Simulation summary

formula & space group & theory & result \\
\hline
Tl₆SeSF₂ & P1, triclinic & r2SCAN+rVV10 & mean Bader charge (Tl) 0.58 e; mean Bader charge (Se) -0.88 e; mean Bader charge (S) -0.97 e; mean Bader charge (F) -0.81 e \\
ZnAuZrHf & Amm2, orthorhombic & DFT (r2SCAN) & mean Bader charge (Hf) 1.37 e; mean Bader charge (Zr) 1.31 e; mean Bader charge (Au) -1.81 e; mean Bader charge (Zn) -0.87 e \\